At the HSE06 level, Y incorporated on the Ca sublattice (YCa) in alpha-CaF2 (net spin moment: 1 μB for charge 0, 0 μB for charge -1, metastable defect configuration for charge -1) (remark: one charge is never the lowest (negative U); one charge would lose its carrier to a band; from an extrapolated curve; such barriers missed their lab check, and real ones can be far lower) shows a Marcus electron-capture barrier, q = 0 of 0.37 eV. At the r2SCAN-D4//ωB97X-D3(BJ) level, Sn(N(CH3)2)4(g) + N2H4(g) → Sn(N(CH3)2)3(NH2NH)(g) + HN(CH3)2(g) (remark: the same calculation in ωB97M-V missed its lab check on activation energies) shows an enthalpy barrier at 298 K with respect to the free reactants on the singlet potential energy surface of 11.9 kJ mol⁻¹.